{"formula": "second intermediate in the aqueous cleavage of the B-N bond of B(NH2)2-NHB(NH2)2 (a cluster model of boron nitride) by HF2⁻", "case": "3 further explicit waters, etchant at 1 mol/L, associative path; at this point: adduct", "xc": "ωB97M-V/SMD//B3LYP-D4", "B-N Wiberg bond order (bond to the leaving group)": 0.67, "intrinsic atomic orbital charge on the central B [e]": 0.86, "intrinsic atomic orbital charge on the leaving N [e]": -0.72, "B-F Wiberg bond order (new bond)": 0.71}